Calculated properties

GaAs (gallium(III) arsenide), vacancy–Ga defect pair (V_As–Ga_As), total magnetic moment 1 μB for q = -2 and 0 μB for q = -3, metastable configuration at q = -2
functional: HSE06
remark: one charge is never the lowest (negative U); the same atoms are lower as another defect
(−2/−3) CTL above the VBM: 0.98 eV
(−2/−3) CTL below the CBM: 0.37 eV

gaseous SnMe3(OCH2CF3), name: trimethyl(2,2,2-trifluoroethoxo)tin
functional: G0W0@ωB97X-D3(BJ)//ωB97X-D3(BJ)
EB of occupied level 1 (numbered from the HOMO, degenerate levels grouped): 10.0 eV

OH/NH-terminated β-Si3N4(0001) (6.0 OH nm⁻², 6.0 NH nm⁻²), loss peak (mostly the O-H stretch of hydrogen-bonded OH bonded to Si) in the infrared difference spectrum (after less before, reacting groups only, field normal to the surface, 20 cm-1 line width) of the step O-H* + Hf(NMe2)4 → O-Hf(NMe2)3* + HNMe2, 1.5 nm² supercell
functional: r2SCAN+rVV10
remark: such values missed their lab check in r2SCAN+rVV10; the product may have lower forms
harmonic normal-mode frequency: 3610 cm-1

amorphous indium-zinc oxide (5:1 In:Zn), O atom (bonded to 2 In and 2 Zn; to 3 In and 1 Zn without the defect; 3.54 Å from the defect) at interstitial H (charge -1; as a hydroxyl; nearest metals In at 2.5 Å, In at 2.6 Å, In at 2.6 Å, In at 2.8 Å and In at 2.9 Å)
functional: HSE06 on r2SCAN geometries
remark: such values missed their lab check; a learned potential made the glass; it may ionize in a larger cell; metals trap two of the electrons, and in HSE06 such forms are almost never as stable as charge +1; the sign means little, as η is near 1
nuclear quadrupole coupling constant C_Q of ¹⁷O: -3.37 MHz

van der Waals bilayer of monolayer H-MoTe2 on polar monolayer Ga2Te3 in the α-In2Se3 structure, 2×2 on √3×√3 cells, rotated by 30°, the polar layer strained to fit, as the polar layer's dipole switches from away from H-MoTe2 to toward it
functional: rev-vdW-DF2
remark: not checked against measurements; rough, as the gap is nearly or fully closed
change in electrostatic potential discontinuity (vacuum above the slab minus vacuum below it): 1.289 V
change in the valence band offset (H-MoTe2's edge minus the polar layer's): -0.558 eV
change in the conduction band offset (H-MoTe2's edge minus the polar layer's): -0.590 eV
change in the mean electrostatic potential at H-MoTe2's atoms relative to the polar layer's: 0.555 V

a single W adatom on one layer of pseudomorphic Au on Ru(0001)
functional: transition-state theory on r2SCAN+rVV10
remark: not checked against measurements; the adatom is metastable, as it's lower once it enters or rearranges the surface; a lower route may have been missed; functionals disagree on its spin; the added element's arrangement is assumed; the prefactor is assumed, and may be tenfold off
surface exchange rate per path for the adatom at 25 °C: 260000 s⁻¹
surface exchange rate per path for the adatom at 100 °C: 6.5e+06 s⁻¹
surface exchange rate per path for the adatom at 250 °C: 2.6e+08 s⁻¹
surface exchange rate per path for the adatom at 400 °C: 2e+09 s⁻¹

In-Ga-Zn oxide (amorphous, 5:1:3 metal atomic ratio), O atom (neighbours Ga at 1.84 Å (which has 4 O), Zn at 1.94 Å (4 O), Zn at 2.20 Å (5 O), Zn at 2.40 Å (5 O); 3.26 Å from the defect) at an O vacancy (charge +2; the missing O was bonded to 2 In and 2 Zn; nearest metals Zn at 2.4 Å, In at 2.6 Å, Zn at 2.6 Å, In at 2.7 Å and In at 3.3 Å), 1 eV smearing, energy calibration from the experimental ZnO peak position
functional: LAK with a full core hole on r2SCAN geometries
remark: not checked against measurements; a learned potential made the glass; includes a lasting rearrangement of the glass
X-ray absorption cross-section σ at O K-edge peak 1 of 2: 0.97 Mb
absolute height of the 2nd of 2 peaks in the oxygen K-edge absorption spectrum: 0.81 Mb

clean TiN(100), C atom (in CH3In; bonded to 3 H and In) of the adsorbed product of the step InMe2* → InMe* + Me* (earlier: InMe3 dissociates at its bond to Me), at a coverage of 0.86/nm²
functional: r2SCAN ΔSCF on r2SCAN+rVV10 geometries
remark: not checked against measurements; the program warned about the relaxation's electronic state; the product may have lower forms
work-function-corrected C 1s BE shift (adsorbate-free surface Φ added) relative to C coordinated to 3 H and one In in trimethylindium (TMI) vapor: -2.68 eV
initial-state part of the C 1s shift (relative to C bonded to 3 H and In in gaseous InMe3, after adding the adsorbate-free surface's work function): -0.39 eV
final-state (screening) part of the C 1s shift (relative to C bonded to 3 H and In in gaseous InMe3, after adding the adsorbate-free surface's work function): -2.29 eV

pristine (110) facet of rutile-type TiO2, C atom (in C3H9Si; bonded to 3 H and Si; C-Si 1.86 Å; one of 2 alike) of reacted SiMe3Cl (split into C3H9Si (on O) and Cl (on Ti)), at a coverage of 0.87/nm²
functional: r2SCAN+rVV10
remark: other products may be lower
bond distance R(C–H): 1.09 angstrom
vertical position with respect to the top non-H surface atom prior to adsorption: 2.6 angstrom

reaction HI* + O* → OH* + I* on Sc/Si-terminated ScSi(010) (axes c < a < b)
functional: rev-vdW-DF2
remark: this method missed its lab check; the top lies below the separated reactants or products
activation energy relative to the separately adsorbed reactants: -0.02 eV

ferroelectric orthorhombic hafnia, Ti–Si defect pair (Ti_Hf–Si_Hf), charge +1, spin 1/2, about C1 symmetry, nucleus: Hf with 7 O at 2.08 to 2.25 Å, 3.64 Å from the atom with the most spin
functional: r2SCAN on HSE06 geometries
remark: a lower, rearranged state exists; the electron may be partly the host's own; the isotropic part lacks core polarization
isotropic component of the ¹⁷⁷Hf hyperfine tensor: -8.50 MHz
¹⁷⁷Hf dipolar HFC A_dip (A∥ = A_iso + 2A_dip): 0.18 MHz

GaP (gallium(III) phosphide), O–Mg defect pair (O_P–Mg_Ga), charge -1, spin 1/2, about Cs symmetry, nucleus: Mg with 1 O at 2.00 Å and 3 P at 2.53 to 2.54 Å, part of the defect, 3.41 Å from the atom with the most spin
functional: DD-PBE0 on HSE06 geometries
remark: the isotropic part lacks core polarization
isotropic part of the ²⁵Mg hyperfine tensor: -2.56 MHz
b(²⁵Mg) = (A∥ − a)/2: -0.42 MHz

Ir(C2H4)2Cp adsorbed on Ir(211) precovered with 7.7 CO per nm², 1.82 nm² surface supercell
functional: rev-vdW-DF2
remark: this method missed its lab check on clean surfaces; it binds differently on the clean surface
ΔΔE_ads vs. clean surface (positive = weaker binding): 3.20 eV

HfSiO4 in I41/amd, Ti on Hf's site next to interstitial H, charge 0, C1 symmetry
functional: RPBE at r2SCAN's lattice
bond length r(H–O) in the defect centre: 0.993 angstrom
H...O separation between the hydrogen of the defect and the closest acceptor it points towards: 1.993 angstrom

CH3CCH2N(CH3)CH3 adsorbed on the Al-terminated Ni2Al3(10-11) surface
functional: rev-vdW-DF2
remark: this method missed its lab check
E_f [CH4(g)/NH3(g)/H2(g) reference]: 3.03 eV

hydroxylated wurtzite ZnO(0001), with 5.6 bridging OH per nm², Al atom (bonded to 3 Cl, and to 2 O of the surface) of intact adsorbed AlCl3, coverage 0.92 per nm²
functional: r2SCAN+rVV10
remark: the slab has an unscreened polarization field; partly dissociated, with a bond stretched by over 18%; at best metastable, as a reacted form is lower; a bond of the surface opens
min. Al-Cl bond distance: 2.12 angstrom
longest Al–Cl bond length: 2.46 angstrom
r(Al_ads–O_surf): 1.80 angstrom
vertical position with respect to the top non-H surface atom prior to adsorption: 1.5 angstrom